| crystal | space group | case | theory | remark | result |
|---|---|---|---|---|---|
| Hg2Zn3Se5 | Cm | neutral Se self-interstitial, 30 atoms per supercell, pure elements as reference | PBEsol | - | defect formation enthalpy ΔHf 1.67 eV |
| Ta2NbN3 | P63/mmc | neutral O at an interstitial site, 48 atoms per supercell, pure elements as reference | r2SCAN | - | defect formation enthalpy ΔHf 1.94 eV |
| HfGeS | P4/nmm | (100) face, 9.0 Å slab | SCAN+rVV10 | - | work function 4.60 eV |
| Ga9Al16Pb2P18As9 | Imm2 | middle dopant pair | HSE06 | - | computed largest gap near EF 0.984 eV; largest on-site spin moment 0.139 μB |
| Mg2Pt5Sb | Pbam | neutral Mg vacancy, 32-atom cell, from the pure elements | r2SCAN | - | defect formation enthalpy ΔHf 2.07 eV |
| L21 MnFe2Si | - | Pd dopant on a Si site, site fraction 1/8 | r2SCAN | - | mean density of states in a window of roughly ±0.4 eV centred on EF 0.938 states/eV per atom; degree of spin polarisation around EF -28.30 %; total spin moment ms of the cell 51.68 μB; largest on-site spin moment 2.642 μB |
| ScAgTe2 | R3m | neutral Ag vacancy, 28 atoms per supercell, pure elements as reference | SevenNet-0 (machine-learned potential) | - | defect formation enthalpy ΔHf 0.14 eV |
| Ti2C | - | (100)-cut slab, ~10 Å thick, outermost Ti replaced by Zr | HSE06 | doubtful | work function 3.59 eV |